Computed values

At the PBE0 level, La2NiSnO6 (P21/c) (spins alternating (001) planes) shows a calculated smallest valence-to-conduction band gap at the same k-point of 5.223 eV and a largest atomic spin magnetic moment of 1.726 Bohr magnetons.
At the MACE-MPA-0 (machine-learned potential) level, zirconium niobium nitride (Zr₆NbN₇) (R-3m) (remark: without LO-TO splitting) shows a highest optical phonon frequency at Γ of 478 1/cm.
According to MACE-MPA-0 (machine-learned potential), intermetallic MnFe₃Ni₄ (I4/mmm) (ε = +1.5% along [001], all other strain components zero) has an energy difference ΔE with respect to the unstrained lattice of 2.610 meV/atom and an axial stress under uniaxial loading (tensile positive) of 4.760 GPa.
At the DFT-PBEsol level, zirconium nickel telluride (Zr₆NiTe₂) (P-62m) shows a DOS within ~0.2 eV of EF of 0.586 states/eV per atom.